DFT results

- PdNi2Ga (P4/mmm): hybrid DFT (HSE06) (remark: doubtful: it relaxed to a cell whose proportions differ from the given one's by over 8%) lowest optical phonon at the zone centre (negative if imaginary) 112.6 cm⁻¹
- Ca2LaNbO6 (C2/m, No. 12): DFT (r2SCAN) mean electron mass 0.94 electron masses
- Y3C (R-3m): DFT (r2SCAN) resistivity times mean free path, ρλ (in the basal plane) 21.21 10⁻¹⁶ Ω m², resistivity times mean free path, ρλ (along c) 23.17 10⁻¹⁶ Ω m²
- hcp Ru (P6_3/mmc, No. 194), uniaxial strain ∥ [0001]: -1.5%: MACE-MPA-0 (machine-learned potential) (remark: without LO-TO splitting) top optical phonon 223 cm⁻¹
- ordered Sc0.5In0.5N (I4_1/amd, No. 141): DFT (PBEsol) (remark: without LO-TO splitting) top optical phonon 506 cm⁻¹
- Cd2Cu (I4/mmm, No. 139): TM volume 17.0 Å³ per atom
- Sb3InSe2S2Te2 (Cm, No. 8): r2SCAN+D3(BJ) theoretical band gap 0.58 eV
- Ga2SiTe (I-42d), -1% uniaxial strain along [001]: DFT (PBEsol) (remark: doubtful) mean electronic relative permittivity 14.52, long-wavelength refractive index (mean over directions) 3.811